(010)-oriented AgW5 surface (space group #65), slab thickness = 13.9 Å
functional: r2SCAN
mean nearest-neighbour (NN) spacing: 2.683 Å
slab thickness d between the centres of the outermost atoms: 12.12 Å
minimum distance between any two atoms: 2.646 Å

(11-20)-oriented AlCuPt surface (space group #164), slab thickness = 4.2 Å
functional: r2SCAN
mean nearest-neighbour (NN) spacing: 2.517 Å
slab thickness d between the centres of the outermost atoms: 2.265 Å
minimum distance between any two atoms: 2.474 Å

(110)-oriented Au4VHf surface (space group #123), slab thickness = 4.9 Å
functional: PBEsol
mean nearest-neighbour (NN) spacing: 2.751 Å
slab thickness d between the centres of the outermost atoms: 2.697 Å
minimum distance between any two atoms: 2.720 Å

trigonal BaSi2 (space group P-3m1), (11-20) surface, 10.1 Å film
functional: r2SCAN
mean nearest-neighbour (NN) spacing: 2.735 Å
slab thickness d between the centres of the outermost atoms: 8.861 Å
minimum distance between any two atoms: 2.359 Å

(100)-oriented Ga5P3As2 surface (space group #44), slab thickness = 3.9 Å
functional: HSE06
mean nearest-neighbour (NN) spacing: 2.317 Å
slab thickness d between the centres of the outermost atoms: 2.594 Å
minimum distance between any two atoms: 2.286 Å

VFePt2 (space group Pmmn), (001) surface, 9.4 Å film
functional: r2SCAN
remark: doubtful
mean nearest-neighbour (NN) spacing: 2.637 Å
slab thickness d between the centres of the outermost atoms: 7.633 Å
minimum distance between any two atoms: 2.609 Å

(010)-oriented ZnHgSe2 surface (space group #8), slab thickness = 10.3 Å
functional: HSE06
mean nearest-neighbour (NN) spacing: 2.485 Å
slab thickness d between the centres of the outermost atoms: 8.882 Å
minimum distance between any two atoms: 2.398 Å

(111)-oriented L12 Ni3Ge surface, slab thickness = 10.2 Å
functional: r2SCAN
mean nearest-neighbour (NN) spacing: 2.473 Å
slab thickness d between the centres of the outermost atoms: 8.296 Å
minimum distance between any two atoms: 2.461 Å